Computed values

1. BaPbF6 (R-3m), neutral H interstitial, 24-atom cell: HSE06 theoretical widest gap near the Fermi level 2.861 eV, theoretical gap between filled and empty levels 1.483 eV, net spin moment of the cell 1 μB, largest spin moment on one atom 0.218 μB
2. NiMnN₂(110) (I4̄2d), 4.5 Å film: r²SCAN+rVV10 density of states within about 0.2 eV of the Fermi level 0.558 states/eV per atom
3. RbCsC₂ (Pnma), neutral antisite Cs on the Rb sublattice (Cs_Rb), 32-atom cell, from the pure elements: MACE-MPA-0+D3(BJ) (machine-learned potential) formation energy 0.23 eV
4. Al₂S₂Se (C2/m): rev-vdW-DF2 (remark: doubtful) electron effective mass 0.57 electron masses
5. In4GeS3 (I4/mmm), (100) surface, 8.4 Å film: BEEF-vdW work function 4.37 eV
6. Na5Cl4Br (C2/m): r²SCAN+D4 theoretical band gap 5.41 eV
7. Ti₂HfSb, (001) film, about 8 Å thick (on the ordered crystal's own axes): HSE06 theoretical band gap 0.00 eV
8. Zr₃GeSi (C2/m), Sb substitutional on Si (Sb_Si), 1 in 6: TM (remark: doubtful: it includes the strain energy of another functional's geometry) substitution energy 0.69 eV
9. Hg₅CdSe₂Te₄ (Cm), neutral Te monovacancy (V_Te) (site 1 of 4), 36-atom cell, from the pure elements: SevenNet-0 (machine-learned potential) formation energy 1.02 eV
10. Ga₄ZnMgO₈ (C2/m): HISS theoretical widest gap near the Fermi level 4.740 eV, theoretical gap between filled and empty levels 4.740 eV; vs expt.: Zn0.5Mg0.5Ga2O4 (alloy, spinel, Fd-3m): optical gap = 4.75 eV (single crystal, pseudo-direct, optical absorption)
11. CuAu₂Ta, (110) film, about 8 Å thick, with Li for the outermost Au: HISS+SOC density of states within about 0.2 eV of the Fermi level 0.476 states/eV per atom
12. fluorite-type Sn₂Pt, Ta substitutional on Pt (Ta_Pt), 1 in 8: revTPSS (remark: doubtful: it includes the strain energy of another functional's geometry) substitution energy 2.78 eV
13. Al₃FeTi₂ (P6₃/mmc), neutral Ti monovacancy (V_Ti), 36-atom cell: r2SCAN (remark: doubtful) density of states within about 0.4 eV of the Fermi level 0.747 states/eV per atom, spin polarisation near the Fermi level 6.19 %, net spin moment of the cell 7.308 μB, largest spin moment on one atom 2.176 μB
14. AlInO₂ (R3̄m), neutral In monovacancy (V_In), 28-atom cell, from the pure elements: SevenNet-0 (machine-learned potential) formation energy -0.06 eV
15. B2 RuAl (Pm-3m), Pd substituting for Ru, 1 in 16: SCAN+rVV10 density of states within about 0.4 eV of the Fermi level 0.686 states/eV per atom
16. Cu3Au-type Pd₃Mn(111), 6.7 Å film: HSE06 largest spin moment on one atom 4.509 μB